First-principles data

Task: estimate the r2SCAN+rVV10 result for a top In atom (originally bonded to 3 O and 3 F) carrying 3 NH2 (the surface has 3 F fewer) on F-terminated bixbyite In$_{2}$O$_{3}$(111) (3.4 F nm⁻²) (1.78 nm² supercell).
Answer: Bader charge of the In atom 1.89 e, total Bader charge of the ligands -1.62 e, outward displacement of the In atom 0.27 Å, length of the In atom's shortest bond to the surface 2.19 Å and number of the In atom's remaining bonds to the surface 3

Q: What does LC-ωPBE-D3(BJ)/SMD//B3LYP-D4 with no outer waters give for NO$_{3}$⁻ binding to [Ti(H$_{2}$O)$_{6}$]³⁺ in water (giving [Ti(NO$_{3}$)(H$_{2}$O)$_{5}$]²⁺ + H$_{2}$O) (ligand, in any protonation state: nitrate) (remark: the same calculation in ωB97M-V/SMD missed its lab check; the method's mean absolute error on like measurements is 10.4 log units)?
A: The log10 of the binding constant at 25 °C is 4.6.